Formula	System	Theory	DOS within ~0.2 eV of E_F [states/eV per atom]	Mean Fermi speed [10⁵ m/s]	Orientationally averaged unscreened plasma frequency [eV]	ρ_0λ averaged over transport directions [10⁻¹⁶ Ω m²]	E_strained − E_unstrained [meV per atom]	Direction-averaged in-plane stress σ_ip (positive for tension) [GPa]	experiment
bcc elemental sodium	(110) biaxial strain, ε_∥ = +1%, ε_⊥ = 0	vdW-DF2	0.427	11.48	6.216	13.97	0.461	0.202	unstrained Na (bcc, Im-3m): plasma energy = 5.71 eV (optical)